DFT results

## amorphous Si2N2O with 1.7 NH2, 3.4 OH and 3.4 NH per nm², etch step (*NH)2(*O)Si(OH) + HF(g) + NH3(g) → (*NH)2(*O)SiF + H2O(g) + NH3(g) (HF replacing OH, with NH3 as the proton's relay), at the Si that starts bonded to O at 1.62, O at 1.66, N at 1.70 and N at 1.73 Å, whose 1.62 Å bond breaks, 1.18 nm² cell
r2SCAN+rVV10 results
remark: one patch of a glass that a learned potential made; one site of one small amorphous model; the saddle covers only a later part of the step; the surface is metastable, as it has a lower form
zero-point correction to the transition-state energy (relative to the separated reactants): 0.21 eV

## vitreous LaAlO3, reaction La-O + CH3OH → La-OCH3 + H-O of one molecule with one La-O bond, for one 2.33 Å La–O linkage taken as typical, its attacked La having 7 bonds to O and its outgoing O having 1 to Al and 2 to La, at 98° and 131° to the linkage
r2SCAN+rVV10 results
remark: a learned potential made the glass; other bonds change too; the attacked bond doesn't fully break; includes a lasting rearrangement of the glass; a higher saddle may lie on the way
zero-point correction to the transition-state energy (relative to the free gas and the empty glass): 0.02 eV

## Ge(111) with one H on each top Ge atom, etch step (*Ge)SiBr3 + Br(g) → *Ge• + SiBr4(g) (Br• breaking the last Si-Ge back bond, from the Si side), lateral cell area of 1.25 nm²
r2SCAN+rVV10 results
remark: its electronic state is in doubt; without the halogen atom's spin-orbit coupling
zero-point correction to the transition-state energy (relative to the separated reactants): 0.00 eV
zero-point correction to the reaction energy (from the separated reactants to the separated products): 0.00 eV

## vitreous In2O3, reaction In-O + NH3 → In-NH2 + H-O of one molecule with one In-O bond, one representative bond of length 2.24 Å between the attacked In (bound to 6 O) and the departing O (bound to 4 In, at 99°, 100° and 103° to the bond)
r2SCAN+rVV10 results
remark: a learned potential made the glass; other bonds change too; rough, as the saddle's unstable mode wasn't resolved; the attacked bond doesn't fully break; includes a lasting rearrangement of the glass
zero-point correction to the transition-state energy (relative to the free gas and the empty glass): 0.06 eV